Calculated properties

formula, space group, functional, remark, result
cubic germanium (110) covered by rhombohedral RbHoS₂ (101̄4), -, r2SCAN+rVV10 with HSE06 band edges, 4f levels left out, valence band offset (RbHoS₂ relative to Ge) -2.01 eV; conduction band offset (RbHoS₂ relative to Ge) 0.478 eV
"Fm-3m Ag(111) on P-3m1 SrZn2P2(10-11), fit 4", -, r2SCAN+rVV10, -, closest atomic contact across the interface 2.59 Å; interface dipole potential step ΔV 1.35 eV
trigonal thulium oxysulfide (0001)/tetragonal strontium disulfide (100) junction, -, r2SCAN+rVV10, -, separation work 0.624 J/m²; closest atomic contact across the interface 2.50 Å; interface dipole potential step ΔV -0.339 eV
rhombohedral Np₂Ru₃Si, "R3̄m, #166", the RPA on formation and cohesion (on r2SCAN's orbitals), -, E_f (RPA) -0.34 eV/atom
monoclinic tantalum diarsenide (100)/orthorhombic AlInN₂ (010) [wurtzite (10-10)] junction, -, r2SCAN+rVV10, this method failed a lab check: work of separation, separation work 2.06 J/m²
"P-3m1 La2O2Se(0001) on Pm-3m BaSnO3(100), fit 3", -, r2SCAN+rVV10 with HSE06 band edges, -, valence band offset (La₂O₂Se relative to BaSnO₃) 1.85 eV; conduction band offset (La₂O₂Se relative to BaSnO₃) 2.53 eV
α-Ga (001)/cubic YMg (110) junction, -, r2SCAN+rVV10, -, separation work 2.24 J/m²; closest atomic contact across the interface 2.63 Å; Φ(Ga) − Φ(YMg) 0.452 eV
"tetragonal niobium arsenide (101)/tetragonal zirconia (101) junction, fit 3", -, r2SCAN+rVV10, this method failed a lab check: work of separation, separation work 1.52 J/m²
WSTe on MoSi2N4, -, r2SCAN+rVV10 with HSE06 band edges, this method failed a lab check: barrier for holes, valence band offset (MoSi₂N₄ relative to WSTe) -1.41 eV
"cubic silicon (100) covered by cubic rubidium germanium iodide (110), fit 2", -, r2SCAN+rVV10 with HSE06 band edges, -, valence band offset (RbGeI₃ relative to Si) 1.05 eV; conduction band offset (RbGeI₃ relative to Si) 0.290 eV
tetragonal tristrontium silicate (101)/hexagonal cadmium selenide (101̄0) junction, -, r2SCAN+rVV10, -, separation work 0.879 J/m²; closest atomic contact across the interface 2.12 Å; interface dipole potential step ΔV -1.77 eV
PtSeTe/germanium monohydride van der Waals heterostructure, -, r2SCAN+rVV10 with HSE06 band edges, -, conduction band offset (PtSeTe relative to GeH) -0.526 eV